Calculated properties

We ran r2SCAN molecular dynamics on a recoiling Al atom in AlAs (space group F-43m) (bonded to 4 As, 144-atom cell at 0 K, kicked about 3° off [110], 38° from pointing at a bonded neighbour, on a line that passes 0.2 Å from the Al atom 4.0 Å ahead, one trajectory after a recoil of 11.9 eV) and found that its PKA kinetic energy at t = 37.33 fs is 4.48 eV, its PKA kinetic energy at t = 53.33 fs is 2.00 eV, its PKA kinetic energy at t = 82.07 fs is 0.78 eV, its PKA kinetic energy at t = 120.8 fs is 0.83 eV, its PKA kinetic energy at t = 183.79 fs is 0.28 eV and its PKA kinetic energy at t = 271.44 fs is 0.02 eV. When an added F atom (bonded to 1 Si at 1.61 Å; 2.1 Å into the amorphous SiO2 from the interface) at an O vacancy with added 2 F (charge 0; 1.8 Å into the amorphous SiO2 from the interface) in a stack of model 2 of the amorphous SiO2/amorphous InGaZnO4 heterostructure is calculated with PBEsol ΔSCF on HSE06 geometries (remark: atoms' shifts narrowly missed their lab check; one small model of the interface), the F 1s BE vs. amorphous InGaZnO4 VBM (calibrated to one measured line) is 684.94 eV. When Al(CH3)2Cl* → Al(CH3)2* + Cl* on Al/Ir-terminated IrAl(110) with 7.8 Cl/nm² preadsorbed (1.02 nm² cell) is calculated with RPBE//rev-vdW-DF2 (remark: the layer rearranges into a higher form than its reference, and a lower one may exist; no saddle was found on the path), the energy of the highest point on the proposed path relative to the gas-phase reactant is 3.98 eV. We ran HSE06 on r2SCAN geometries on an O atom (bonded to 4 In at 2.04 to 2.32 Å) in amorphous In-Ga mixed oxide with a molar In-to-Ga ratio of 3:1 (defect-free, quenched sample 8) (remark: such values missed their lab check; a learned potential made the glass) and found that its oxygen-17 quadrupolar coupling C_Q is -3.44 MHz. When a carbon-on-oxygen substitution in MgO (space group No. 225) (net spin 3 μB at charge +1 and 2 μB at charge 0) is calculated with HSE06, the E(+/0) - E_VBM is 2.45 eV and the E_CBM - E(+/0) is 4.09 eV. When the etch step (*Si)GeCl3 → *SiCl + GeCl2(g) (GeCl2 leaving; once the site has reacted with 2 Cl2) on (2×1) Si0.5Ge0.5(100) with one chlorine atom chemisorbed on each atom of the surface dimers (at the Ge that starts bonded to Cl at 2.18, Cl at 2.18, Cl at 2.20, Cl at 2.77 and Si at 2.53 Å, whose 2.18 Å bond breaks, whose 2.53 Å bond breaks, 1.22 nm² cell) is calculated with r2SCAN+rVV10 (remark: this method missed its lab check on barriers; a lower path may exist; includes the strain of a crowded layer; one random arrangement of the alloy), the activation barrier is 0.41 eV. We ran PW6B95-D3(BJ) on a saddle from the learned potential OrbMol-v2 on the homogeneous gas-phase protolytic reaction between IrF6 and H2O2 producing Ir(OOH)F5 and HF (remark: not checked against measurements; DFT didn't confirm this saddle; strong spin-orbit coupling is left out) and found that its TS electronic energy relative to isolated reactants (doublet surface) is 85.5 kJ mol⁻¹. We ran r2SCAN+rVV10 on rescaled rev-vdW-DF2 geometries on substitutional S at the Ni site 3.3 Å below the Ni/Si-terminated NiSi(010) surface (axes b < a < c) (remark: the same calculation in rev-vdW-DF2 missed its lab check on pure metals) and found that its substitution energy with S referenced to gas-phase H2S minus H2 and Ni to ferromagnetic bulk Ni is 3.27 eV and its impurity segregation energy, E(this site) − E(same site type 5.0 Å deep) is -0.28 eV. We ran PBEsol on r2SCAN geometries on amorphous W4N with one W atom replaced by Ge (mean over sites) (remark: not checked against measurements; a learned potential made the glass; sites were chosen for an easy hop of the host's atom) and found that its binding energy to a neighboring W vacancy (positive = attractive) is 0.25 eV, its activation barrier for a jump into an adjacent vacant W site is 0.36 eV and its Ea(vacancy hop) − Ea(W self-hop), from barrier difference minus vacancy binding is -0.63 eV. We ran LAK on r2SCAN geometries on an O atom (bonded to 2 In and 1 Ga; 3.29 Å from the defect) at interstitial H (charge -1; as H on metal; nearest metals Zn at 1.6 Å, In at 2.0 Å, In at 2.7 Å, Ga at 3.1 Å and In at 3.4 Å) in amorphous oxide with a metal composition of In:Ga:Zn = 3:1:1 (remark: such values missed their lab check; a learned potential made the glass; usually not the lowest form at this charge) and found that its oxygen-17 quadrupolar coupling C_Q is 5.15 MHz. When an Al atom (bonded to C and 2 Cl, and to O of the surface) of intact adsorbed AlMeCl2 on Si(100)-(2×1):H,OH with one of each on every dimer and all OH along the same edge of the row (coverage 0.85 per nm²) is calculated with r2SCAN ΔSCF on r2SCAN+rVV10 geometries (remark: its lab check passed, but had no case like this; the surface is metastable, as it has a lower form; its calibration, in a metal, may not carry over), the Al 2p3/2 core ionization energy (relative to the vacuum level of the surface with no adsorbate, calibrated using one experimental peak) is 78.87 eV. When a Se vacancy with added NH near the interface of amorphous HfO2 on monolayer WSe2 (1.6 Å into the monolayer WSe2 from interface 1) is calculated with r2SCAN+rVV10 (remark: one site in one model; not checked against measurements), the passivation reaction energy (negative if exothermic) exchanging atoms with N2 molecules and H2 molecules (Fermi level at mid-gap of monolayer WSe2) is -3.13 eV and the passivation reaction energy (negative if exothermic) from NH3, releasing H2 (Fermi level at mid-gap of monolayer WSe2) is -2.13 eV.